[HSE06] m-HfO2, H_i-Ti_Hf, charge 0, spin 1/2, about C1 symmetry, nucleus: Hf with 7 O at 2.06 to 2.25 Å, 3.32 Å from the atom with the most spin (remark: hardly checked against measurements for such a metal; the isotropic part lacks core polarization): isotropic component of the ¹⁷⁷Hf hyperfine tensor = 9.30 MHz, dipolar ¹⁷⁷Hf hyperfine coupling constant T (A∥ = a_iso + 2T) = -0.23 MHz